Computed values

crystal, system, method, remark, result
SiI adsorbed on Si-terminated NbSi2(10-12), -, RPBE//rev-vdW-DF2, "the same calculation in rev-vdW-DF2 missed its lab check; a pose with a barely broken bond is lower; some starts fell apart, so it may be short-lived", "formation energy (against SiH4(g), HI(g) and H2(g)) -1.21 eV"
Ni(NO) adsorbed on Ni/Si-terminated NiSi(111), -, r2SCAN+rVV10//rev-vdW-DF2, "the same calculation in rev-vdW-DF2 missed its lab check; some starts fell apart, so it may be short-lived", "formation energy (against Ni(s), NH3(g), H2O(g) and H2(g)) 1.85 eV"
H(ads) on Ru(0001) with an existing CH coverage of 13.8 nm⁻², lateral cell area: 1.02 nm², optB88-vdW//rev-vdW-DF2, the same calculation in rev-vdW-DF2 missed its lab check on clean surfaces, formation energy (against H2(g)) -0.02 eV; change in adsorption energy from the clean surface (positive if weaker) 0.53 eV
IrHF5 on Ir(111), -, optB88-vdW//rev-vdW-DF2, "the same calculation in rev-vdW-DF2 missed its lab check; some starts fell apart, so it may be short-lived", "formation energy (against Ir(s), HF(g) and H2(g)) 2.35 eV"
interstitial Cl in amorphous In-Ga-Zn-O with an In:Ga:Zn atomic ratio of 3:2:1, "at a site where it rests at charge -1 as a chloride ion, with Cl bonded to Ga at 2.41 Å, Zn at 2.63 Å, In at 2.68 Å, Fermi level at the conduction band minimum, against ½Cl2", HISS, a learned potential made the glass; not checked against measurements; one site in one model, formation energy (charge -1) -1.31 eV
intact O2 molecule in the interstitial space of amorphous In–Ga–Zn oxide (In/Ga/Zn = 4/2/3), "at a site beside a void where it rests at charge 0 as a triplet O2 molecule, with O bonded to Zn at 2.35 Å, and O bonded to Zn at 2.41 Å, Fermi level at the conduction band minimum, against O2 gas", DFT-r2SCAN, "a learned potential made the glass; not checked against measurements, and a related check on crystals missed; without dispersion; one site in one model", formation energy (charge 0) 0.98 eV; formation energy (charge -1) 0.79 eV
Al(CH3)2 adsorbed on Al/Sc-terminated Al3Sc(111), -, r2SCAN+rVV10//rev-vdW-DF2, the same calculation in rev-vdW-DF2 missed its lab check, "formation energy (against Al(s), CH4(g) and H2(g)) 0.33 eV"
interstitial fluorine in amorphous indium gallium oxide (In:Ga = 1:2), "site of a twofold-coordinated fluoride anion at charge -1, F–Ga distances of 1.91 and 2.29 Å, Fermi energy at the conduction band edge, with respect to ½F2", DFT-r2SCAN, a learned potential made the glass; not checked against measurements; one site in one model, formation energy (charge -1) -3.27 eV
OSiO adsorbed on Si-terminated tetragonal MoSi2(112), -, r2SCAN+rVV10//rev-vdW-DF2, the same calculation in rev-vdW-DF2 missed its lab check; the surface itself rearranges, "formation energy (against H2O(g), SiH4(g) and H2(g)) -2.76 eV"
c-[CH(SiH2)CHCHCHCH] adsorbed on Mo5Si3(110) with Si termination, -, optB88-vdW//rev-vdW-DF2, the same calculation in rev-vdW-DF2 missed its lab check, "formation energy (against SiH4(g), CH4(g) and H2(g)) 3.94 eV"
Mo(cyclo[C(CHCH3)CHCHCHCHCH])(PhEt) adsorbed on Mo(321), PhEt: ethylbenzene, r2SCAN+rVV10//rev-vdW-DF2, "the same calculation in rev-vdW-DF2 missed its lab check; close to its periodic image, so may depend on the cell's size", "formation energy (against Mo(s), CH4(g) and H2(g)) 12.06 eV"
"CH3CH2CH2CH2(ads) on Si-terminated WSi2(112), tetragonal phase", -, RPBE//rev-vdW-DF2, the same calculation in rev-vdW-DF2 missed its lab check, formation energy (against CH4(g) and H2(g)) 2.43 eV
interstitial H near the interface of ZrO2/SiO2 on Si(001), "1.7 Å into the amorphous SiO2 from interface 1, the upper (001) face of Si against SiO2, bonded to 1 O at charge +1, bonded to 1 Si at charge -1, Fermi level at the VBM of Si, against H2 molecules", HISS, one site in one model; probably a metastable form; not checked against measurements, formation energy (charge +1) 0.53 eV; formation energy (charge 0) 2.40 eV
N_O in amorphous In-Zn oxide (In:Zn = 1:3), "O site originally coordinated by two Zn (1.92, 2.15 Å) and two In (2.17, 2.43 Å), Fermi level at the CBM, relative to ½N2 and ½O2", DFT-HSE06, "a learned potential made the glass; not checked against measurements, and a related check on crystals missed; one site in one model; includes a lasting rearrangement of the glass", formation energy (charge -1) 3.91 eV
interstitial F in amorphous InGaZnO4 of low density (5.53 g/cm³), "at a site where it rests at charge -1 as a fluoride ion, with F bonded to Ga at 2.01 Å, In at 2.26 Å, Fermi level at the conduction band minimum, against ½F2", HISS, a learned potential made the glass; not checked against measurements; one site in one model, formation energy (charge -1) -3.96 eV
SiI2OC(CH3)(CHC(CH3)(O)) adsorbed on Co/Si-terminated CoSi(100), -, r2SCAN+rVV10//rev-vdW-DF2, "the same calculation in rev-vdW-DF2 missed its lab check; an adsorbate has partly split; some starts fell apart, so it may be short-lived; the slab's lower magnetic state isn't used", "formation energy (against CH4(g), H2O(g), SiH4(g), HI(g) and H2(g)) 0.47 eV"